Computed values

the reaction Rh(CH2CHCH2)3* + O* → Rh(CH2CHCH2)2* + CH2CHCH2O* on Rh(111) precovered with 10.2 O per nm², 1.57 nm² cell by optB88-vdW//rev-vdW-DF2 (remark: the same calculation in rev-vdW-DF2 missed its lab check on clean surfaces' barriers; only an estimate, as no saddle converged; the clean surface's cell may differ in width; the clean surface's value is doubtful; it binds differently on the clean surface) -> energy of the transition state less that on the clean surface, both relative to the gas 1.59 eV
P42/nmc tetragonal HfO₂, Nd on 6.25% of cation sites, compensating O vacancies on 1.56% of O sites, 0% biaxial strain relative to the polar phase's (111) plane, lowest-energy orientation for this phase, one Hf₃₀Nd₂O₆₃ SQS cell by DFT (LDA) (remark: not checked against measurements; the tetragonal cell is distorted, and is tetragonal only on average) -> shortest edge of the pseudocubic cell 5.057 Å, middle edge of the pseudocubic cell 5.058 Å, longest edge of the pseudocubic cell 5.105 Å
gas-phase reaction PMe2(NHMe) → PMe2 + NHMe by a collision-limit estimate on PBE0-D3(BJ) (remark: not checked against measurements) -> log10 of an upper bound on the high-pressure rate constant in s⁻¹ (200 °C) -14.0, log10 of an upper bound on the high-pressure rate constant in s⁻¹ (300 °C) -8.3, log10 of an upper bound on the high-pressure rate constant in s⁻¹ (400 °C) -4.2
wurtzite-phase Al₀.₆₇Sc₀.₃₃N(0001) layer between two aluminum (111) contacts held at the same potential, 16 cation monolayers, chemically ordered with zigzag rows of the minor cation, single-domain state, abrupt contacts to fcc Al strained onto the film by r2SCAN+rVV10 (remark: not checked against measurements) -> mean out-of-plane polar cation-anion offset in the bulk 0.50 Å
β-ZrF₄(100) with one extra ZrF₄ unit, reaction Zr* + 4 F* + H(Me2amd)(g) → ZrF3(Me2amd)(g) + HF(g) (Me2amd = N,N'-dimethylacetamidinate) at the added Zr atom (originally bonded to 6 F), cell area 1.54 nm² by HSE06-D3(BJ)//r2SCAN+rVV10 (remark: r2SCAN+rVV10 missed its lab check on which materials etch) -> overall reaction energy per atom removed 1.87 eV
α-Al₂O₃ (space group R-3c, no. 167), Hg replacing Al, ground-state configuration in each charge state by DD-r2SCAN (remark: not checked against measurements) -> relaxation volume (charge -1, Fermi level at the valence band top) 14.0 Å³, relaxation volume (charge -1, Fermi level at the conduction band bottom) 6.0 Å³, slope of the formation energy with tensile biaxial strain in the (001) plane (charge -1, Fermi level at the valence band top) -552 meV/%, slope of the formation energy with tensile strain under uniaxial stress along [100] (charge -1, Fermi level at the valence band top) -195 meV/%
WSi₂ (space group I4/mmm, no. 139), C11b lattice, tensile axis [001], 8 GPa isotropic pressure maintained, all other σij relaxed, σ and ε taken from the pressurized state by DFT (r2SCAN) -> lowest phonon frequency (over a small supercell's wavevectors without the translations, negative if imaginary, at 5% tensile strain) 3.71 THz, lowest phonon frequency (over a small supercell's wavevectors without the translations, negative if imaginary, at 7.5% tensile strain) 2.49 THz
reaction AlCpCl* → Al(Cp)* + Cl* on Al-terminated γ-TiAl(110) by r2SCAN+rVV10//rev-vdW-DF2 (remark: the same calculation in rev-vdW-DF2 missed its lab check; the slab's lower magnetic state isn't used) -> activation barrier from the adsorbed reactant 0.33 eV